ωB97M-V//ωB97X-D3(BJ) gives the gas-phase dissociation MgCl(NHtBu)⁺ → Mg(NHtBu) + Cl⁺ (remark: not checked against measurements) an E_diss at 0 K of 10.12 eV.

ωB97M-V//ωB97X-D3(BJ) gives the gas-phase dissociation RhCl2⁻ → RhCl + Cl⁻ (remark: not checked against measurements) an E_diss at 0 K of 2.86 eV.

ωB97M-V//ωB97X-D3(BJ) gives the gas-phase dissociation NbF5(AsH3)⁻ → NbF4(AsH3) + F⁻ (remark: not checked against measurements) an E_diss at 0 K of 3.70 eV.

ωB97M-V//ωB97X-D3(BJ) gives the gas-phase dissociation GaCl2(dmae)⁻ (rearranged) → GaCl(dmae)⁻ + Cl (dmae: 2-dimethylaminoethoxo) (remark: not checked against measurements) an E_diss at 0 K of 2.94 eV.

ωB97M-V//ωB97X-D3(BJ) predicts that the gas-phase dissociation BCl2(OEt)⁻ → BCl2⁻ + OEt (remark: not checked against measurements; a structure keeps a stray imaginary mode; the ion is at best metastable; a dipole-bound anion wouldn't show in this basis) has an E_diss at 0 K of 4.02 eV.

ωB97M-V//ωB97X-D3(BJ) predicts that the gas-phase dissociation RhCp(C4H6)⁺ → RhCp⁺ + 1,3-C4H6 (ligand: butadiene) (remark: not checked against measurements) has an E_diss at 0 K of 2.84 eV.

ωB97M-V//ωB97X-D3(BJ) gives bond scission of SbS⁺ in vacuum leading to separated Sb⁺ and S (remark: not checked against measurements; an atom's spin-orbit lowering may be too small) an E_diss at 0 K of 4.45 eV.

ωB97M-V//ωB97X-D3(BJ) gives the gas-phase dissociation YHCl2⁻ → YCl2 + H⁻ (remark: not checked against measurements) an E_diss at 0 K of 3.51 eV.

ωB97M-V//ωB97X-D3(BJ) predicts that the gas-phase dissociation GaCl2(OPh)⁻ → GaCl(OPh) + Cl⁻ (remark: not checked against measurements) has an E_diss at 0 K of 2.46 eV.

ωB97M-V//ωB97X-D3(BJ) gives the gas-phase dissociation AlCl3(thf)⁻ (in loosely held pieces) → AlCl2(thf) + Cl⁻ (thf: tetrahydrofuran) (remark: not checked against measurements; the ion is at best metastable; a dipole-bound anion wouldn't show in this basis) an E_diss at 0 K of 1.88 eV.

ωB97M-V//ωB97X-D3(BJ) predicts that the gas-phase dissociation MoOCl(NMe2)⁻ → MoOCl⁻ + NMe2 (remark: not checked against measurements; a ground state's spin is unsure) has an E_diss at 0 K of 3.23 eV.

ωB97M-V//ωB97X-D3(BJ) gives the gas-phase dissociation TeMeBr⁻ → TeBr + CH3⁻ (remark: not checked against measurements) an E_diss at 0 K of 3.75 eV.

ωB97M-V//ωB97X-D3(BJ) predicts that the gas-phase dissociation GaMe2(iBu)⁻ → GaMe(iBu) + CH3⁻ (remark: not checked against measurements; the ion is at best metastable) has an E_diss at 0 K of 3.05 eV.

ωB97M-V//ωB97X-D3(BJ) predicts that the gas-phase dissociation InMe(OH)2⁺ → In(OH)2⁺ + CH3 (remark: not checked against measurements) has an E_diss at 0 K of 0.84 eV.

ωB97M-V//ωB97X-D3(BJ) gives the gas-phase dissociation ZnMe(hfac)⁻ → Zn(hfac)⁻ + CH3 (hfac: hexafluoroacetylacetonato) (remark: not checked against measurements) an E_diss at 0 K of 2.56 eV.

ωB97M-V//ωB97X-D3(BJ) gives bond cleavage in gaseous HO2⁻ yielding OH⁻ and a neutral O atom (parent molecule: hydroperoxyl radical) (remark: not checked against measurements) an E_diss at 0 K of 2.08 eV.

ωB97M-V//ωB97X-D3(BJ) predicts that the gas-phase dissociation Ir(OAc)⁺ → Ir⁺ + OAc (remark: not checked against measurements; a ground state's spin is unsure) has an E_diss at 0 K of 4.52 eV.

ωB97M-V//ωB97X-D3(BJ) gives the gas-phase dissociation ScCl2(OEt)⁻ → ScCl(OEt) + Cl⁻ (remark: not checked against measurements) an E_diss at 0 K of 2.89 eV.

ωB97M-V//ωB97X-D3(BJ) predicts that the reaction AuCl(NH3)⁺(g) → AuCl(g) + NH3⁺(g) (remark: not checked against measurements) has an E_diss at 0 K of 2.93 eV.

ωB97M-V//ωB97X-D3(BJ) gives the gas-phase dissociation SeF⁻ → Se⁻ + F (remark: not checked against measurements) an E_diss at 0 K of 3.66 eV.

ωB97M-V//ωB97X-D3(BJ) gives the breakup of the free negative ion WF2Cl4⁻ into WF2Cl3 and Cl⁻ fragments (remark: not checked against measurements; far from the other functionals) an E_diss at 0 K of 3.04 eV.

ωB97M-V//ωB97X-D3(BJ) predicts that the gas-phase dissociation Si(nBu)Cl3⁺ → Si(nBu)Cl2⁺ + Cl (remark: not checked against measurements) has an E_diss at 0 K of 1.59 eV.

ωB97M-V//ωB97X-D3(BJ) predicts that the gas-phase dissociation Sn(tBu)(NMe2)3⁺ → Sn(NMe2)3⁺ + tBu (remark: not checked against measurements) has an E_diss at 0 K of 1.67 eV.

ωB97M-V//ωB97X-D3(BJ) predicts that the gas-phase dissociation SiCl2(NEt2)⁺ → SiCl2 + NEt2⁺ (rearranged) (remark: not checked against measurements) has an E_diss at 0 K of 0.77 eV.

ωB97M-V//ωB97X-D3(BJ) predicts that the gas-phase dissociation GeCl3(NCO)⁻ → GeCl2(NCO)⁻ + Cl (remark: not checked against measurements) has an E_diss at 0 K of 1.86 eV.

ωB97M-V//ωB97X-D3(BJ) gives the gas-phase dissociation B(vinyl)⁺ → B + C2H3⁺ (remark: not checked against measurements) an E_diss at 0 K of 4.26 eV.

ωB97M-V//ωB97X-D3(BJ) gives the gas-phase dissociation Ni(OH)(Me-amd)⁻ → Ni(Me-amd) + OH⁻ (Me-amd: N,N'-dimethylacetamidinato) (remark: not checked against measurements; the double hybrid and the other functionals disagree) an E_diss at 0 K of 3.04 eV.

ωB97M-V//ωB97X-D3(BJ) gives the gas-phase dissociation MoCl2(OMe)⁻ → MoCl(OMe)⁻ + Cl (remark: not checked against measurements) an E_diss at 0 K of 4.54 eV.

ωB97M-V//ωB97X-D3(BJ) gives the gas-phase dissociation Zn(acac)⁺ → Zn + acac⁺ (rearranged) (acac: acetylacetonato) (remark: not checked against measurements) an E_diss at 0 K of 3.14 eV.

ωB97M-V//ωB97X-D3(BJ) gives the reaction NF2Br⁺(g) → NF2⁺(g) + Br(g) (remark: not checked against measurements) an E_diss at 0 K of 1.68 eV.

ωB97M-V//ωB97X-D3(BJ) gives the dissociation of FeF2(CO)⁺ into FeF2⁺ and CO in the gas phase (remark: not checked against measurements) an E_diss at 0 K of 1.40 eV.

ωB97M-V//ωB97X-D3(BJ) gives the TiF + H⁺ dissociation channel of isolated TiHF⁺ (remark: not checked against measurements) an E_diss at 0 K of 8.70 eV.